Simulation summary

[r²SCAN] Y4Au3Zn [P4/mmm], neutral Va_Zn, relative to the pure elements, supercell of 32 atoms: E_f = 1.32 eV
[GGA-PBEsol] MgZn2WO6 [R3], Cu_Zn (3-fold site), 1 out of 8 (remark: doubtful: the run may have ended in a false, metastable or unconverged electronic or spin state): calculated widest gap in the density of states around E_F = 1.907 eV, calculated highest occupied to lowest unoccupied eigenvalue gap = 0.000 eV
[MS1] Ba2Mg3Al [R-3m], neutral Va_Al, relative to the pure elements, supercell of 24 atoms (remark: doubtful: it includes the strain energy of another functional's geometry): E_f = 0.83 eV
[r2SCAN+SOC] SrMg2PtIn [I4mm]: near-Fermi-level density of states (DOS, window half-width ≈ 0.4 eV) = 0.502 states/eV per atom
[HSE] Rb2MnCu2Te4 [C2/m]: highest spin moment of any atom = 4.341 μ_B
[HISS] barium magnesium tetrafluoride (BaMgF4), film with its surfaces parallel to the (010) planes, thickness ≈ 7 Å, H substituted for the outermost F: E_vac − E_VBM = 6.65 eV
[LDA] Mg2Pd3Cu3 [Pmmm]: near-Fermi-level density of states (DOS, window half-width ≈ 0.4 eV) = 0.255 states/eV per atom
[LDA] ZrTiSi [I4/mmm], (001) surface, 7.3 Å film: vacuum work function = 3.51 eV
[LDA] Ca3CoIn3Sn2 [P-62m], neutral Sn_Ca, relative to the pure elements, supercell of 27 atoms (remark: doubtful: it includes the strain energy of another functional's geometry): E_f = 1.19 eV
[GGA-PBEsol] Mn2VCr3W2O16 [Imm2] (remark: not the ground state): ΔE_f = -2.06 eV atom⁻¹
[r²SCAN] VS [Pnma]: near-Fermi-level density of states (DOS, window half-width ≈ 0.2 eV) = 0.876 states/eV per atom
[r²SCAN] Co2PdAl3(110) slab [P4/mmm], d_slab = 5.9 Å: average nearest-neighbor distance ⟨d_NN⟩ = 2.480 Å, vertical distance between the film's topmost and bottommost nuclei = 4.113 Å, shortest interatomic contact = 2.431 Å
[r2SCAN+D3(BJ)] Zr2TaSe5Te [P1], neutral Va_Ta, calculated in a cell of 36 atoms: near-Fermi-level density of states (DOS, window half-width ≈ 0.4 eV) = 0.197 states/eV per atom
[WC] Hf3Ge3N8 [C2], Si substituting for Ge (site 1 of 2), 1 in 6 (remark: doubtful: it includes the strain energy of another functional's geometry): ΔE_sub = -2.03 eV
[GGA-PBEsol] In4P2AsSb [P3m1], Zn substituting for In (next to 3 P and 1 Sb), 1 in 16 (remark: doubtful: the moment doesn't fit the electron count, so bands are partly filled on this k-mesh): calculated highest occupied to lowest unoccupied eigenvalue gap = 0.000 eV
[GGA-PBEsol] Cu2Sb-type manganese aluminum germanide, In_Ge, 1 out of 8: near-Fermi-level density of states (DOS, window half-width ≈ 0.4 eV) = 0.502 states/eV per atom, spin polarization near the Fermi level = -29.59 %, total spin moment m_s of the cell = 14.87 μ_B, highest spin moment of any atom = 1.935 μ_B